## monoclinic HfO2 [P21/c], Fe on Hf's site, charge -1, spin 5/2, about C1 symmetry, nucleus: O with 3 Hf at 2.11 to 2.23 Å and 1 Fe at 2.20 Å, 2.2 Å from the atom with the most spin
DFT-HSE06 results
site-projected net spin of p character (PAW sphere): 0.058 electrons

## hydroxylated α-cristobalite SiO2(101) with 4.9 single silanols per nm², etch step (*O)2(*S)SiF + H2O(g) → (*O)(*S)SiF(OH) + *OH (H2O breaking the Si-O back bond; S in place of one of the site's O neighbours), in-plane supercell area: 1.63 nm2
HSE06-D3(BJ)//r2SCAN+rVV10 results
remark: r2SCAN+rVV10 missed its lab check on barriers
intrinsic barrier from the adsorbed state: 1.89 eV
TS energy relative to separated reactants: 1.28 eV
reverse activation barrier, Ea,rev: 0.85 eV

## Ge-H oxidation of GeH(GeH3)2-H (Ge cluster model) by HOCl(aq), one-step oxidation, [etchant] = 1 M, 3 extra explicit H2O
ωB97M-V/SMD//B3LYP-D4 results
remark: this method missed its lab check; B3LYP-D4 and ωB97M-V disagree, so the saddle may be misplaced; ωB97M-V's barriers for Ge and SiGe are far above those from measured etch rates
ΔE‡_elec(gas) contribution to ΔG‡ (25 °C): 101.0 kJ mol⁻¹
ΔΔG‡_solv (continuum model, 25 °C): -19.6 kJ mol⁻¹
ZPE correction to the activation free energy at 25 °C: -3.5 kJ mol⁻¹
thermal enthalpy part of the Gibbs energy barrier at 25 °C: 3.8 kJ mol⁻¹
−TΔS contribution to ΔG‡ at 25 °C: 44.1 kJ mol⁻¹

## amorphous Si3N4 with 4.3 NH2 and 4.3 NH per nm², reaction NH2* + aniline → NHPh* + NH3 (surface group's replacement), computational cell spanning 1.16 nm^2
rev-vdW-DF2//r2SCAN+rVV10 results
remark: not checked against measurements; one patch of a glass that a learned potential made
E_ads before reaction (negative = bound): -0.84 eV
net energy change from isolated reactants to isolated products at the most favorable site examined: -0.41 eV

## cubic NaLuPd6O8 [Pm-3], r2SCAN-optimized geometry
LAK + Boltzmann transport with a constant relaxation time results
remark: the same calculation in r2SCAN missed its lab check on Hall coefficients for a constant mean free path; it has a gap, or nearly one, in some functional, so may be no metal
ordinary Hall effect (OHE) coefficient at 295 K (weak field, negative for electrons): 26.1 ×10⁻¹⁰ m³/C

## Cu(111) (clean surface), reaction nPrCOOH → C4H7O2* + H* (by C-H scission; nPrCOOH = butanoic acid), in-plane cell area 0.88 nm², pressure of the gas 10 Pa
transition-state theory on rev-vdW-DF2//r2SCAN+rVV10 results
remark: this method missed its lab check on sticking probabilities; with estimated vibrations
log10 of the rate constant from the adsorbed state in s⁻¹ at 250 °C: 1.0

## Si(111), with one H on each top Si atom, etch step (*Si)3SiH + Cl2(g) → (*Si)3SiCl + HCl(g) (Cl2 replacing H), 1.15 nm² cell
r2SCAN+rVV10 results
Si-Cl separation at the saddle point (bond formed in the reaction): 4.51 Å
H-Cl separation at the saddle point (bond formed in the reaction): 1.45 Å
Cl–Cl distance at the saddle point, bond broken by the reaction: 2.47 Å
Si-H separation at the saddle point (bond broken in the reaction): 1.91 Å
lower bound on the imaginary frequency of the transition state: 207 cm⁻¹

## AlN(10-10) with NH2 and H coadsorbed one per site on all first-layer Al and N atoms respectively, band of the antisymmetric C-H stretch of CH3 bonded to C (6 modes per cell) at the reacting site after the step N-H* + Hf(NEtMe)4 → N-Hf(NEtMe)3* + HNEtMe, slab model with a cell area of 0.9 nm²
DFT-PBEsol results
remark: not checked against measurements; the product may have lower forms; rough, from few k-points
IR intensity per cell summed over both in-plane directions: 160 km/mol

## amorphous indium gallium oxide with an atomic In:Ga ratio of 3:1, O atom (bonded to 3 In and 1 Ga; 3.06 Å from the defect) at an O vacancy (charge 0; the missing O was bonded to 3 In; nearest metals In at 1.8 Å, In at 2.2 Å, In at 2.3 Å, In at 2.8 Å and Ga at 3.8 Å)
LAK on r2SCAN geometries results
remark: such values missed their lab check; a learned potential made the glass
¹⁷O NMR quadrupolar coupling parameter C_Q: -2.81 MHz

## gas-phase reaction Te(OMe)2 → TeH(OMe) + HCHO
ωB97M-V//PBE0-D3(BJ) results
remark: not checked against measurements
reaction enthalpy at 298 K: 68.5 kJ mol⁻¹
reaction Gibbs free energy at 298 K and 1 bar: 20 kJ mol⁻¹
reaction Gibbs free energy at 500 K and 1 bar: -14 kJ mol⁻¹
reaction Gibbs free energy at 700 K and 1 bar: -48 kJ mol⁻¹

## 4H-silicon carbide, O at the C position (O_C), hexagonal C site, spin moment 0 μB in charge state +2 and 1 μB in charge state +1
DD-r2SCAN results
trap level Et − Ev (2+/+): 2.22 eV
trap depth Ec − Et (2+/+): 1.28 eV

## hexagonal YRh5 [P6/mmm], r2SCAN-optimized geometry
HSE06 + Boltzmann transport with a constant relaxation time results
remark: the same calculation in r2SCAN missed its lab check on Hall coefficients for a constant mean free path
ordinary RH (B ∥ a, B → 0, 295 K): -0.415 ×10⁻¹⁰ m³/C
low-field ordinary Hall coeff. (295 K, B ∥ c, n-type negative): 0.476 ×10⁻¹⁰ m³/C
ordinary ⟨RH⟩ (295 K, B → 0, orientation average): -0.118 ×10⁻¹⁰ m³/C

## wurtzite GaN with Li on 2.08% of the cation sites and Zr on 4.17% of the cation sites, stress-free, one quasi-random Ga45Zr2LiN48 cell, lowest unconstrained path found for polarization reversal in 48 formula units
HSE06 on r2SCAN+rVV10 geometries results
remark: not checked against measurements
ferroelectric switching energy barrier: 100.5 meV per formula unit

## rhombohedral indium gallium zinc oxide [R3m], Cr at the Zn position (Cr_Zn)
DD-RSH-CAM results
remark: this method missed its lab check on levels
ZPL position for hole capture by a center of charge +1: 2.28 eV
lattice reorganization energy λ (h⁺ capture, initial q = +1): 1.46 eV
average phonon energy ⟨ħω⟩ for hole trapping at a defect of charge +1: 68 meV
lower bound on the electron–phonon coupling strength (Huang–Rhys S) for hole capture at defect charge +1: 21.6
classical hole capture barrier from the configuration coordinate diagram (initial charge +1): 0.11 eV
luminescence band maximum for radiative capture of a hole by the defect with charge +1: 0.82 eV

## gaseous Co(CO)2(NO)(NCMe)⁻, doublet, anion of: (acetonitrile)dicarbonyl(nitrosyl)cobalt
ωB97X-D3(BJ) results
remark: the ion is at best metastable
zero-point energy: 1.862 eV

## polar orthorhombic (Pca21) Hf0.5Zr0.5O2 with Al on 6.25% of the cation sites and compensating vacancies on 1.56% of the O sites, zero external stress, one special quasi-random Hf15Zr15Al2O63 cell, domain-wall-free switching with interchange of the spacer and polar layers
DFT-r2SCAN results
remark: not checked against measurements
ferroelectric switching energy barrier: 40.9 meV per formula unit
energy of the polarization-reversed state with respect to the starting state, for a fixed dopant arrangement: 22.9 meV per formula unit
Ps = ΔP/2 along the c axis: 40.6 μC/cm²

## an isolated pair of neutral Co and Hf atoms, lowest electronic state found, classical scattering by the repulsive part of the potential, Co striking Hf at rest, by laboratory energy
scalar-relativistic r2SCAN results
remark: not checked against measurements
cross-section for nuclear stopping at an energy of 133 eV: 190 eV Å²
cross-section for nuclear stopping at an energy of 399 eV: 381 eV Å²
cross-section for nuclear stopping at an energy of 1330 eV: 755 eV Å²
cross-section for nuclear stopping at an energy of 3991 eV: 1270 eV Å²

## I-loss channel forming ReI4⁻ in DEA to gaseous ReI5
ωB97M-V//ωB97X-D3(BJ) results
remark: not checked against measurements; far from the other functionals
thermochemical threshold Eth(0 K): -2.47 eV

## intermediate in the aqueous cleavage of the Si-O bond of Si(OH)3-OAs(OH)2 (a cluster model of arsenic-doped oxide) by acid hydrolysis with H3O⁺, 3 further explicit waters, etchant at 1 mol/L, associative path; at this point: adduct
B3LYP-D4/C-PCM results
Si(central)–O(leaving) bond length: 1.787 Å

## tantalum cluster (n = 4) on a bare MgO(100) substrate, lowest-energy isomer identified, without surface reaction
HSE06+D3(BJ)//r2SCAN+rVV10 results
remark: the same calculation in r2SCAN+rVV10 missed its lab check
energy gain per atom on clustering of isolated adatoms (positive if clustering is favourable): 2.86 eV
E_bind per atom, free-atom reference (positive = stable): 4.97 eV
energy to split into supported clusters of 2 and 2 atoms: 4.49 eV

## clean (0001)-oriented α-Al2O3 surface, surface O atom (bonded to 2 Al, and to Si of the adsorbate; 0.4 Å above the adsorbate-free surface's top heavy atom) beside reacted SiHMe3 (split into C2H7Si (on Al and O) and CH3 (on Al)), surface coverage 0.73 nm⁻²
PBEsol ΔSCF on r2SCAN+rVV10 geometries results
remark: its lab check passed, but had no case like this; other products may be lower
O 1s XPS peak position on a binding-energy scale zeroed at the adsorbate-free surface's vacuum level and calibrated with one measured line: 536.85 eV
oxygen 1s core-electron binding energy shift (ΔCEBE) from the same level in the substrate: 1.39 eV

## zinc-blende GeSi, Re at the Si position (Re_Si)
DFT-HSE06 results
minimum stable charge state: -1 e

## Cl at the coincidence interface of Mo(110) with Ti(0001), one solute atom per 1.05 nm², matched at 15:14 surface cells, rotated by 0.4°, Ti strained by 1.4% and -0.6%
DFT-r2SCAN results
remark: this method missed its lab check; an idealized interface, with no sites tried inside the Ti; the partner has distorted; a lower, rearranged form isn't counted; the host has moments that may be an artifact
Δ(2γ_int) per solute atom in the Rice-Wang model, solute on the Mo fracture surface (negative = embrittling): -4.33 eV
ΔW_sep (solute on the Mo fracture surface): -0.66 J m⁻²

## sulfur as an impurity at the asymmetrical 52.2° (3 -4 0)//(2 -11 10) boundary (Σ = 75) in b.c.c. molybdenum, lowest-energy solute arrangement identified, 1.34 per nm²
RPBE results
remark: not checked against measurements
per-solute average segregation energy vs. the ground-state site in bulk Mo, negative if bound: -2.68 eV

## gallium phosphide, native Ga interstitial (Ga_i), charge +2, spin 1/2, about Td symmetry, nucleus: P with 4 Ga at 2.33 to 2.37 Å, 4.57 Å from the atom with the most spin, mean of 12 alike
PBEsol on HSE06 geometries results
spin density integrated over the atom's Voronoi cell: 0.007 electrons

## amorphous oxide with a metal composition of In:Ga:Zn = 3:1:1, Zn atom (bonded to 3 O at 1.90 to 1.95 Å), melt-quench model no. 1, without defects
r2SCAN with semicore states results
remark: such values missed their lab check; a learned potential made the glass
QCC C_Q for Zn-67: 47.0 MHz

## gaseous C6F12O, name: perfluoro(2-methyl-3-pentanone)
ωB97X-D3(BJ) results
length of the shortest C-F bond: 1.334 Å
longest C-F bond: 1.367 Å
C-C bond length (min.): 1.553 Å
longest C–C bond distance: 1.559 Å
internuclear distance of the C–O bond: 1.195 Å

## unsupported (0001) nanosheet of 3 cation layers taken from the wurtzite polymorph of ZnO (P6_3mc), 2×2 cell, with 1 × (O²⁻ added on the positive face and O²⁻ taken off on the negative face) per 36 Å² cell
r2SCAN+rVV10 results
remark: not checked against measurements; the k-mesh can miss a band edge
bulk-referenced electron affinity (positive polarization face): 5.49 eV
electron affinity (EA) based on the bulk conduction band edge, on the face with negative polarisation charge: 5.65 eV

## amorphous indium gallium oxide with an atomic In:Ga ratio of 1:2, Ga atom (bonded to 5 O; 3.48 Å from the defect) at an O vacancy holding one H (charge +1; as H on metal; the missing O was bonded to 1 In and 2 Ga; nearest metals Ga at 1.9 Å, Ga at 2.0 Å, In at 2.3 Å, In at 3.3 Å and Ga at 3.5 Å)
HSE06 on r2SCAN geometries results
remark: such values missed their lab check; a learned potential made the glass; the sign means little, as η is near 1
⁷¹Ga QCC (C_Q): -9.2 MHz

## Si-Ge bond breaking by H3PO4(aq) in SiGe modeled as a Si(GeH3)(OH)2-GeH3 cluster, associative attack at 1 molar etchant, with 3 more water molecules included explicitly
ωB97M-V/SMD//B3LYP-D4 results
remark: this method missed its lab check
G_rel of the reactant complex (RC) at 25 °C, with the infinitely separated reactants set to zero: 17.3 kJ mol⁻¹
ΔG‡(TS1) vs. separated reactants (Si–O formation, 25 °C): 70.5 kJ mol⁻¹
Gibbs free energy at 25 °C of adduct intermediate Int1 referenced to the infinitely separated reactants: 64.8 kJ mol⁻¹
Gibbs free energy change ΔG on going from the separated reactants to the second TS (Si–Ge scission) at 25 °C: 79.7 kJ mol⁻¹
Gibbs free energy of the second intermediate (bond cleaved, new group on the central atom) relative to the separated reactants at 25 °C: 60.4 kJ mol⁻¹
free energy of the product complex with respect to the isolated reactants at 25 °C: -81.1 kJ mol⁻¹

## polar orthorhombic (Pca21) HfO2 with Mg on 6.25% of the cation sites and compensating vacancies on 3.12% of the O sites, one Hf30Mg2O62 quasi-random supercell as a single-domain (111) film, equibiaxial strain of 0%, Voigt axes set with 1 on the long axis and 3 on the polarization vector counted from the fluorite structure
DFT (LDA) results
remark: not checked against measurements
stress-form piezoelectric constant (e33): -1.04 C m⁻²
stress-form piezoelectric constant (e31): -0.62 C m⁻²
stress-form piezoelectric constant (e32): -1.04 C m⁻²
stress-form piezoelectric constant (e15): 0.03 C m⁻²
stress-form piezoelectric constant (e24): 0.70 C m⁻²

## an isolated pair of neutral Cl and Ta atoms, lowest electronic state found, relative to the separate atoms
scalar-relativistic MP2 results
remark: not checked against measurements
two-body interaction energy at 0.4 Å separation: 3351.8 eV
two-body interaction energy at 0.45 Å separation: 2358.2 eV
two-body interaction energy at 0.5 Å separation: 1685.7 eV
two-body interaction energy at 0.6 Å separation: 919.3 eV
two-body interaction energy at 0.7 Å separation: 541.9 eV
two-body interaction energy at 0.8 Å separation: 331.2 eV